First-principles data

Within r2SCAN+rVV10, a two-dimensional (2D) nanosheet of hafnium molybdate in P$\bar{3}$m1, #164 (1 monolayer) (remark: doubtful) is found to have a directionally averaged hole effective mass (harmonic mean) of 5.800 m₀.